First-principles data

According to r2SCAN, Ca6RhCr3O12 (R-3) has a magnetic moment of 0.14 μB/atom.